First-principles data

crystal, symmetry, system, functional, remark, result
V2O5, C2/m, temperature: 300, hybrid DFT (HSE06), -, "HSE06 BTE lattice thermal conductivity κL in the best-conducting direction at room temperature 5.37 W/(m·K); mean phonon thermal conductivity κph at room temperature for isotopically pure material (Boltzmann transport, HSE06) 3.35 W/(m·K); 4ph share of the total scattering rate of heat-carrying phonons at room temperature (HSE06 phonon BTE) 32.3 %; thermal-conductivity-weighted median phonon mean free path at room temperature from HSE06 BTE calculations 4.8 nm"
PdCr2F8, #2, temperature: 300, hybrid DFT (HSE06), without scattering by spins, "HSE06 BTE lattice thermal conductivity κL in the best-conducting direction at room temperature 7.33 W/(m·K); mean phonon thermal conductivity κph at room temperature for isotopically pure material (Boltzmann transport, HSE06) 5.91 W/(m·K); lattice thermal conductivity along the a axis at room temperature from the Boltzmann transport equation with HSE06 5.80 W/(m·K); κph,b (300 K, HSE06 BTE) 6.86 W/(m·K); phonon thermal conductivity along c at room temperature from Boltzmann transport calculations with the HSE06 hybrid functional 3.96 W/(m·K)"
Sr2HgGe, #225, temperature: 300, hybrid DFT (HSE06), -, "HSE06 BTE lattice thermal conductivity κL in the best-conducting direction at room temperature 0.88 W/(m·K); mean phonon thermal conductivity κph at room temperature for isotopically pure material (Boltzmann transport, HSE06) 0.89 W/(m·K); 4ph share of the total scattering rate of heat-carrying phonons at room temperature (HSE06 phonon BTE) 11.9 %; thermal-conductivity-weighted median phonon mean free path at room temperature from HSE06 BTE calculations 3.4 nm; lattice thermal conductivity along the a axis at room temperature from the Boltzmann transport equation with HSE06 0.88 W/(m·K); κph,b (300 K, HSE06 BTE) 0.88 W/(m·K)"
InO, #139, temperature: 300, hybrid DFT (HSE06), -, "HSE06 BTE lattice thermal conductivity κL in the best-conducting direction at room temperature 23.91 W/(m·K); mean phonon thermal conductivity κph at room temperature for isotopically pure material (Boltzmann transport, HSE06) 22.71 W/(m·K); 4ph share of the total scattering rate of heat-carrying phonons at room temperature (HSE06 phonon BTE) 5.8 %; thermal-conductivity-weighted median phonon mean free path at room temperature from HSE06 BTE calculations 117.8 nm; lattice thermal conductivity along the a axis at room temperature from the Boltzmann transport equation with HSE06 23.91 W/(m·K); κph,b (300 K, HSE06 BTE) 23.91 W/(m·K)"